Computed values

As measured, unstrained MgSiO3 (enstatite, Pbca) has a thermal conductivity of 4.34 W/(m K) (293 K). We ran PET-OMat-S+D3(BJ) (machine-learned potential) on magnesium metasilicate post-perovskite (space group Cmcm, orthorhombic) (uniaxial [010] strain of -2%) and found that its mean lattice thermal conductivity at 300 K is 19.68 W/(m K) and its mean lattice thermal conductivity at 300 K with a single isotope of each element is 20.07 W/(m K). When HgZn4Te5 (space group R3m) (+1.5% uniaxial strain along [1-100]) is calculated with r²SCAN, the lowest optical phonon at the zone centre (negative if imaginary) is 20.85 cm⁻¹. We ran HSE06 on Cu1 Sn4 (space group Ccce, orthorhombic) and found that its energy of formation is 0.09 eV per atom. We ran r²SCAN-L on Nb1 Ru3 (space group R-3m, rhombohedral) and found that its volume is 14.8 Å³ per atom. When Ni5 Pb1 (space group Cmmm, orthorhombic) is calculated with PBEsol, the density of states within about 0.2 eV of the Fermi level is 1.502 states/eV per atom, the spin polarisation near the Fermi level is -20.17 %, the shear modulus (Hill average) is 60.10 GPa, the Young's modulus (Hill average) is 162.5 GPa, the largest spin moment on one atom is 0.121 μB and the Poisson's ratio (Hill average) is 0.352. When In4PSb3 (space group R3m) (on the lattice of Ga4PSb3) is calculated with rSCAN, the density of states within about 0.2 eV of the Fermi level is 0.026 states/eV per atom. We ran PBEsol on Li1 Lu2 Nb1 O6 (space group R3, rhombohedral) (remark: doubtful) and found that its hole mass (harmonic mean over directions) is 2.142 m_e. We ran mBEEF on P4 Re1 Ta1 W2 (space group P-6m2, hexagonal) and found that its volume is 14.3 Å³ per atom.